formula & symmetry & system & functional & remark & result \\
\hline
baddeleyite-type HfO$_2$ & - & fluorine-for-oxygen substitution neighboring a zirconium-for-hafnium substitution (FO–ZrHf), charge -1, on the O site with 3 Hf at 2.04 to 2.14 Å & DFT (r2SCAN) & - & Bader charge of one Hf atom 3.8 Å from the defect center 2.51 e; Bader charge of one Hf atom 4.0 Å from the defect center 2.60 e; Bader charge of one Hf atom 4.2 Å from the defect center 2.47 e; Bader charge of one O atom 4.7 Å from the defect center -1.35 e; Bader charge of one O atom 5.2 Å from the defect center -1.30 e; Bader charge of one O atom 6.2 Å from the defect center -1.30 e \\
m-HfO$_2$(010) sandwiched by Pt(111) electrodes & - & Hf atom (bonded to 5 O at 1.98 to 2.24 Å and 2 Pt at 3.03 to 3.06 Å; 3.6 Å from the defect's centre; 3.0 Å into the monoclinic HfO2(010) from the electrode's outer plane) at C on O's site (1.3 Å outside the electrode's outer plane) in a stack & DFT (r2SCAN) & one small model of the interface; atoms move off their sites & ground-state atoms-in-molecules (AIM) charge on Hf 2.57 e; change in the atom's electron count on creating its core hole, for bands within about 1 eV of the Fermi level 0.18 \\
Pt & Fm-3m, no. 225 & Hf_Pt at the unstable stacking fault along the 1/6[11-2] slip path on (111) & DFT (r2SCAN) & - & hafnium Bader net charge at the nearest site to the fault plane 2.00 e; nearest-neighbor distance of Hf on the site nearest the fault plane 2.763 angstrom; Bader charge of Hf far from the fault 2.00 e; shortest interatomic distance to Hf at a site far from the fault 2.774 angstrom; relaxation volume at a bulk-like site far from the fault plane 3.5 Å3 \\
Mo2C & Pbcn & Hf on Mo's site & DFT (r2SCAN) & - & q$_{Bader}$(Hf) 1.63 e; Hf site moment, m(Hf) 0 Bohr magnetons; relaxation volume ΔV$_{rel}$ 4.3 Å3; nearest Hf–C separation 2.19 angstrom \\
monoclinic HfO2(010) between W(110) electrodes with 5.6 more O per nm² & - & Hf atom (bonded to 8 O at 2.01 to 2.36 Å; bonded to the added O; 3.1 Å into the monoclinic HfO2(010) from the electrode's outer plane) at interstitial O (1.3 Å outside the electrode's outer plane) in a stack & DFT (r2SCAN) & one small model of the interface & ground-state atoms-in-molecules (AIM) charge on Hf 2.74 e; change in the atom's electron count on creating its core hole, for bands within about 1 eV of the Fermi level 0.37 \\